First-principles data

* SrCa4MgS6 (C2/m): hybrid DFT (HSE06) theoretical Eg (direct) 4.172 eV, median photon energy of the optical transitions 7.739 eV
* double perovskite LiLa₂RuO₆, uniaxial [100] strain of -1%: PET-OMat-S+D3(BJ) (machine-learned potential) E(ε) − E(0) 0.485 meV/atom, uniaxial stress (tension positive) -1.253 GPa
* MgTaRuCu (F-43m): DFT (r2SCAN) density ρ 10.24 g/cm^3, average nearest-neighbour interatomic distance 2.691 Å, a-axis length 6.214 Å, avg. NN distance at the Cu site (8 neighbors) 2.691 Å
* Bi₂AlSbTe₆ (Pm): TASK hole conductivity effective mass (directional harmonic mean) 0.238 m_e
* FrRb₂SbTe₄ (I-42m): PET-MAD-S 1.6 (machine-learned potential) C11 21.42 GPa, C12 7.56 GPa, C13 6.21 GPa, C33 19.84 GPa, C44 -0.40 GPa
* V₅PtC₂ (Immm): PET-MAD-S 1.6 (machine-learned potential) G_Hill 101.2 GPa, E_VRH 265.4 GPa, Poisson's ratio (Voigt–Reuss–Hill average) 0.311, isotropic aggregate VP 6.552 km/s, polycrystalline shear wave velocity 3.431 km/s, Debye temperature from elastic constants 507.1 K
* AgPtCuAl5 (P4mm): DFT (r2SCAN) R at 589 nm 72.24 %, index of refraction at 589 nm 2.484, imaginary part of the refractive index at 589 nm 4.864, imaginary part of the refractive index at 193 nm 1.870
* Au₄Zn₂Al (I4/mmm), biaxial ε∥ = +0.8%, (001) plane: DFT (r2SCAN) density of states within about 0.2 eV of the Fermi energy 0.277 states/eV per atom, mean in-plane stress σ∥ (positive = tensile) 0.493 GPa